Simulation summary

[G₀W₀@r2SCAN] MgPH2Br (No. 25): calculated difference between the direct and fundamental G0W0 band gaps without excitonic effects = 0.00 eV
[G₀W₀@r2SCAN] AuAgK2Cl6 (No. 12): calculated difference between the direct and fundamental G0W0 band gaps without excitonic effects = 0.08 eV
[G₀W₀@r2SCAN] SnBa2OS3 (No. 40): calculated difference between the direct and fundamental G0W0 band gaps without excitonic effects = 0.02 eV
[G₀W₀@r2SCAN] KNH2 (No. 11): calculated difference between the direct and fundamental G0W0 band gaps without excitonic effects = 0.00 eV
[G₀W₀@r2SCAN] zinc-blende ZnSe (No. 216): calculated difference between the direct and fundamental G0W0 band gaps without excitonic effects = 0.00 eV
[G₀W₀@r2SCAN] KGeCl3 (No. 11): calculated difference between the direct and fundamental G0W0 band gaps without excitonic effects = 0.02 eV
[G₀W₀@r2SCAN] AlLiSeBr2 (No. 9): calculated difference between the direct and fundamental G0W0 band gaps without excitonic effects = 0.00 eV
[G₀W₀@r2SCAN] SrNa2Se2 (No. 164): calculated difference between the direct and fundamental G0W0 band gaps without excitonic effects = 0.00 eV
[G₀W₀@r2SCAN] ZnBa2B6O12 (No. 148): calculated difference between the direct and fundamental G0W0 band gaps without excitonic effects = 0.59 eV
[G₀W₀@r2SCAN] BaN3Cl (No. 11): calculated difference between the direct and fundamental G0W0 band gaps without excitonic effects = 0.16 eV
[G₀W₀@r2SCAN] AlKSi2S6 (No. 1): calculated difference between the direct and fundamental G0W0 band gaps without excitonic effects = 0.08 eV
[G₀W₀@r2SCAN] Cs2HBr (No. 51): calculated difference between the direct and fundamental G0W0 band gaps without excitonic effects = 0.03 eV
[G₀W₀@r2SCAN] LiLa2TaO6 (C2/m): calculated difference between the direct and fundamental G0W0 band gaps without excitonic effects = 0.20 eV
[G₀W₀@r2SCAN] beta-NaFeO2-type GaLiS2: calculated difference between the direct and fundamental G0W0 band gaps without excitonic effects = 0.00 eV
[G₀W₀@r2SCAN] stillwellite-type SrBPO5: calculated difference between the direct and fundamental G0W0 band gaps without excitonic effects = 0.00 eV
[G₀W₀@r2SCAN] pseudobrookite-type Ti2MgO5: calculated difference between the direct and fundamental G0W0 band gaps without excitonic effects = 0.05 eV
[G₀W₀@r2SCAN] MgRb3H5 (No. 140): calculated difference between the direct and fundamental G0W0 band gaps without excitonic effects = 0.03 eV
[G₀W₀@r2SCAN] LiNaS (No. 62): calculated difference between the direct and fundamental G0W0 band gaps without excitonic effects = 0.00 eV
[G₀W₀@r2SCAN] Rb2O2 (No. 71): calculated difference between the direct and fundamental G0W0 band gaps without excitonic effects = 0.06 eV
[G₀W₀@r2SCAN] InNaCs2H6 (No. 166): calculated difference between the direct and fundamental G0W0 band gaps without excitonic effects = 0.18 eV
[G₀W₀@r2SCAN] Lu2Hf4O11 (Cm): calculated difference between the direct and fundamental G0W0 band gaps without excitonic effects = 0.22 eV
[G₀W₀@r2SCAN] Rb4SnCl6 (R-3c): calculated difference between the direct and fundamental G0W0 band gaps without excitonic effects = 0.10 eV
[G₀W₀@r2SCAN] NaSr2ScSe4 (Cmmm): calculated difference between the direct and fundamental G0W0 band gaps without excitonic effects = 0.00 eV
[G₀W₀@r2SCAN] palmierite-type Nb2Ba3O8 (No. 166): calculated difference between the direct and fundamental G0W0 band gaps without excitonic effects = 0.09 eV